[r2SCAN+U] elpasolite UNaCs2Cl6: DOS effective mass m_d* of the conduction band = 3.0 m_0, effective density of states in the conduction band at room temperature = 1.3e+20 per cm³, energy separation to the next conduction band of the same spin = 0.00 eV, energy separation to the opposite-spin conduction band minimum = 0.18 eV, hole DOS mass m_dh = 24 m_0, 300 K effective density of valence-band states N_V = 2.9e+21 per cm³
[DFT-r2SCAN] Zn2MgO3 (Cc): DOS effective mass m_d* of the conduction band = 0.27 m_0, effective density of states in the conduction band at room temperature = 3.6e+18 per cm³, gap to the next-higher conduction band = 4.75 eV, hole effective mass m_h* = 2.2 m_0, hole DOS mass m_dh = 3.6 m_0, 300 K effective density of valence-band states N_V = 1.7e+20 per cm³
[r2SCAN+rVV10] C16H14O6 (Pba2): DOS effective mass m_d* of the conduction band = 5.6 m_0, effective density of states in the conduction band at room temperature = 3.4e+20 per cm³, gap to the next-higher conduction band = 0.00 eV, hole effective mass m_h* = 12 m_0, hole DOS mass m_dh = 9.3 m_0, 300 K effective density of valence-band states N_V = 7.1e+20 per cm³
[r2SCAN+rVV10] C20H18Cl4N8Pd2 (P-1): DOS effective mass m_d* of the conduction band = 10 m_0, effective density of states in the conduction band at room temperature = 8e+20 per cm³, gap to the next-higher conduction band = 0.00 eV, hole effective mass m_h* = 14 m_0, hole DOS mass m_dh = 10 m_0, 300 K effective density of valence-band states N_V = 8.1e+20 per cm³
[r2SCAN+rVV10] CaGa2I6 (R3): DOS effective mass m_d* of the conduction band = 4.0 m_0, effective density of states in the conduction band at room temperature = 2e+20 per cm³, gap to the next-higher conduction band = 0.47 eV, hole effective mass m_h* = 2.3 m_0, hole DOS mass m_dh = 4.3 m_0, 300 K effective density of valence-band states N_V = 2.3e+20 per cm³
[r2SCAN+rVV10] calcium tetrafluoroborate (Ca(BF4)2) (C2/m): DOS effective mass m_d* of the conduction band = 4.2 m_0, effective density of states in the conduction band at room temperature = 2.2e+20 per cm³, gap to the next-higher conduction band = 0.35 eV, hole effective mass m_h* = 9.4 m_0, hole DOS mass m_dh = 14 m_0, 300 K effective density of valence-band states N_V = 1.4e+21 per cm³
[DFT-r2SCAN] BiAgY2O6 (R3): DOS effective mass m_d* of the conduction band = 0.54 m_0, effective density of states in the conduction band at room temperature = 1e+19 per cm³, gap to the next-higher conduction band = 3.44 eV, hole effective mass m_h* = 7.6 m_0, hole DOS mass m_dh = 13 m_0, 300 K effective density of valence-band states N_V = 1.2e+21 per cm³
[r2SCAN+rVV10] Ba2OSe (I-42d): DOS effective mass m_d* of the conduction band = 0.32 m_0, effective density of states in the conduction band at room temperature = 4.6e+18 per cm³, gap to the next-higher conduction band = 0.64 eV, hole effective mass m_h* = 2.6 m_0, hole DOS mass m_dh = 8.8 m_0, 300 K effective density of valence-band states N_V = 6.5e+20 per cm³
[r2SCAN+rVV10] H9Si3N (P-1): DOS effective mass m_d* of the conduction band = 0.69 m_0, effective density of states in the conduction band at room temperature = 1.4e+19 per cm³, gap to the next-higher conduction band = 1.04 eV, hole effective mass m_h* = 2.4 m_0, hole DOS mass m_dh = 2.7 m_0, 300 K effective density of valence-band states N_V = 1.1e+20 per cm³
[DFT-r2SCAN] InAlB2O6 (R-3): DOS effective mass m_d* of the conduction band = 0.64 m_0, effective density of states in the conduction band at room temperature = 1.3e+19 per cm³, gap to the next-higher conduction band = 2.47 eV, hole effective mass m_h* = 3.3 m_0, hole DOS mass m_dh = 8.7 m_0, 300 K effective density of valence-band states N_V = 6.5e+20 per cm³
[DFT-r2SCAN] Tl6Si2O7 (P-3): DOS effective mass m_d* of the conduction band = 0.46 m_0, effective density of states in the conduction band at room temperature = 7.9e+18 per cm³, gap to the next-higher conduction band = 0.39 eV, hole effective mass m_h* = 1.1 m_0, hole DOS mass m_dh = 2.0 m_0, 300 K effective density of valence-band states N_V = 6.8e+19 per cm³
[DFT-r2SCAN] Ga2MnSe2S2 (C2): DOS effective mass m_d* of the conduction band = 1.8 m_0, effective density of states in the conduction band at room temperature = 5.9e+19 per cm³, energy separation to the next conduction band of the same spin = 0.09 eV, hole effective mass m_h* = 2.3 m_0, hole DOS mass m_dh = 4.3 m_0, 300 K effective density of valence-band states N_V = 2.2e+20 per cm³
[DFT-r2SCAN] Al2GeS4 (C2/m): DOS effective mass m_d* of the conduction band = 0.61 m_0, effective density of states in the conduction band at room temperature = 1.2e+19 per cm³, gap to the next-higher conduction band = 1.22 eV, hole effective mass m_h* = 0.28 m_0, hole DOS mass m_dh = 0.35 m_0, 300 K effective density of valence-band states N_V = 5.3e+18 per cm³
[r2SCAN+rVV10] Pu2NpTl2S6 (C2/m): DOS effective mass m_d* of the conduction band = 6.8 m_0, effective density of states in the conduction band at room temperature = 4.4e+20 per cm³, energy separation to the next conduction band of the same spin = 0.01 eV, energy separation to the opposite-spin conduction band minimum = 0.86 eV, hole effective mass m_h* = 24 m_0, hole DOS mass m_dh = 15 m_0
[r2SCAN+rVV10] C12H15Cl2NO2S (Cc): DOS effective mass m_d* of the conduction band = 13 m_0, effective density of states in the conduction band at room temperature = 1.1e+21 per cm³, gap to the next-higher conduction band = 0.00 eV, hole effective mass m_h* = 13 m_0, hole DOS mass m_dh = 13 m_0, 300 K effective density of valence-band states N_V = 1.1e+21 per cm³
[r2SCAN+U] MoMnSr2O6 (P1): DOS effective mass m_d* of the conduction band = 3.7 m_0, effective density of states in the conduction band at room temperature = 1.8e+20 per cm³, energy separation to the next conduction band of the same spin = 0.04 eV, hole effective mass m_h* = 2.5 m_0, hole DOS mass m_dh = 4.1 m_0, 300 K effective density of valence-band states N_V = 2.1e+20 per cm³
[DFT-r2SCAN] BaLaMgTaO6 (F-43m): DOS effective mass m_d* of the conduction band = 14 m_0, effective density of states in the conduction band at room temperature = 1.3e+21 per cm³, gap to the next-higher conduction band = 0.02 eV, hole effective mass m_h* = 2.1 m_0, hole DOS mass m_dh = 7.4 m_0, 300 K effective density of valence-band states N_V = 5e+20 per cm³
[r2SCAN+rVV10] C6H4N2O7U (P212121): DOS effective mass m_d* of the conduction band = 36 m_0, effective density of states in the conduction band at room temperature = 5.4e+21 per cm³, gap to the next-higher conduction band = 0.00 eV, hole effective mass m_h* = 11 m_0, hole DOS mass m_dh = 12 m_0, 300 K effective density of valence-band states N_V = 1e+21 per cm³
[r2SCAN+rVV10] C8H6O5Zn (C2/c): DOS effective mass m_d* of the conduction band = 15 m_0, effective density of states in the conduction band at room temperature = 1.5e+21 per cm³, gap to the next-higher conduction band = 0.00 eV, hole effective mass m_h* = 2.1 m_0, hole DOS mass m_dh = 3.5 m_0, 300 K effective density of valence-band states N_V = 1.7e+20 per cm³
[r2SCAN+U] vanadium(III) metaphosphate (VP3O9) (P212121): DOS effective mass m_d* of the conduction band = 12 m_0, effective density of states in the conduction band at room temperature = 1e+21 per cm³, energy separation to the next conduction band of the same spin = 0.00 eV, energy separation to the opposite-spin conduction band minimum = 1.28 eV, hole effective mass m_h* = 45 m_0, hole DOS mass m_dh = 13 m_0
[r2SCAN+rVV10] C9H9Cl2N3O3S (P-1): DOS effective mass m_d* of the conduction band = 7.6 m_0, effective density of states in the conduction band at room temperature = 5.2e+20 per cm³, gap to the next-higher conduction band = 0.00 eV, hole effective mass m_h* = 19 m_0, hole DOS mass m_dh = 12 m_0, 300 K effective density of valence-band states N_V = 1e+21 per cm³
[r2SCAN+rVV10] MgTlRbCl4 (P21/m): DOS effective mass m_d* of the conduction band = 1.6 m_0, effective density of states in the conduction band at room temperature = 4.9e+19 per cm³, gap to the next-higher conduction band = 0.23 eV, hole effective mass m_h* = 2.3 m_0, hole DOS mass m_dh = 5.2 m_0, 300 K effective density of valence-band states N_V = 2.9e+20 per cm³
[DFT-r2SCAN] Mg2ZrO4 (C2/m): DOS effective mass m_d* of the conduction band = 1.0 m_0, effective density of states in the conduction band at room temperature = 2.7e+19 per cm³, gap to the next-higher conduction band = 0.77 eV, hole effective mass m_h* = 1.3 m_0, hole DOS mass m_dh = 1.9 m_0, 300 K effective density of valence-band states N_V = 6.6e+19 per cm³
[DFT-r2SCAN] Ga2Sr5F16 (Ccce): DOS effective mass m_d* of the conduction band = 0.57 m_0, effective density of states in the conduction band at room temperature = 1.1e+19 per cm³, gap to the next-higher conduction band = 0.51 eV, hole effective mass m_h* = 24 m_0, hole DOS mass m_dh = 13 m_0, 300 K effective density of valence-band states N_V = 1.2e+21 per cm³
[DFT-r2SCAN] ordered Sc0.125Ga0.875N (Cm): DOS effective mass m_d* of the conduction band = 0.21 m_0, effective density of states in the conduction band at room temperature = 2.4e+18 per cm³, gap to the next-higher conduction band = 1.94 eV, hole effective mass m_h* = 1.8 m_0, hole DOS mass m_dh = 2.8 m_0, 300 K effective density of valence-band states N_V = 1.2e+20 per cm³
[r2SCAN+rVV10] C20H18N2O8 (P-1): DOS effective mass m_d* of the conduction band = 3.1 m_0, effective density of states in the conduction band at room temperature = 1.4e+20 per cm³, gap to the next-higher conduction band = 0.86 eV, hole effective mass m_h* = 16 m_0, hole DOS mass m_dh = 11 m_0, 300 K effective density of valence-band states N_V = 9.5e+20 per cm³
[DFT-r2SCAN] SrGaS3 (P-1): DOS effective mass m_d* of the conduction band = 1.5 m_0, effective density of states in the conduction band at room temperature = 4.5e+19 per cm³, gap to the next-higher conduction band = 0.07 eV, hole effective mass m_h* = 2.0 m_0, hole DOS mass m_dh = 3.0 m_0, 300 K effective density of valence-band states N_V = 1.3e+20 per cm³
[r2SCAN+U] Cs2NaCeF6 (Fm-3m): DOS effective mass m_d* of the conduction band = 39 m_0, effective density of states in the conduction band at room temperature = 6e+21 per cm³, energy separation to the next conduction band of the same spin = 0.00 eV, energy separation to the opposite-spin conduction band minimum = 0.70 eV, hole DOS mass m_dh = 33 m_0, 300 K effective density of valence-band states N_V = 4.8e+21 per cm³
[r2SCAN+rVV10] Tl2RbFrCl8 (I-4): DOS effective mass m_d* of the conduction band = 0.80 m_0, effective density of states in the conduction band at room temperature = 1.8e+19 per cm³, gap to the next-higher conduction band = 0.54 eV, hole effective mass m_h* = 16 m_0, hole DOS mass m_dh = 22 m_0, 300 K effective density of valence-band states N_V = 2.5e+21 per cm³
[r2SCAN+rVV10] NpLiRbSe3 (P21/m): DOS effective mass m_d* of the conduction band = 12 m_0, effective density of states in the conduction band at room temperature = 1e+21 per cm³, energy separation to the next conduction band of the same spin = 0.08 eV, hole effective mass m_h* = 2.5 m_0, hole DOS mass m_dh = 4.2 m_0, 300 K effective density of valence-band states N_V = 2.1e+20 per cm³
[DFT-r2SCAN] β-trisilicon tetranitride: DOS effective mass m_d* of the conduction band = 0.77 m_0, effective density of states in the conduction band at room temperature = 1.7e+19 per cm³, gap to the next-higher conduction band = 0.20 eV, hole effective mass m_h* = 1.1 m_0, hole DOS mass m_dh = 1.8 m_0, 300 K effective density of valence-band states N_V = 5.8e+19 per cm³
[r2SCAN+U] UNa3Cl7 (P1): DOS effective mass m_d* of the conduction band = 9.5 m_0, effective density of states in the conduction band at room temperature = 7.4e+20 per cm³, energy separation to the next conduction band of the same spin = 0.20 eV, energy separation to the opposite-spin conduction band minimum = 1.06 eV, hole effective mass m_h* = 39 m_0, hole DOS mass m_dh = 11 m_0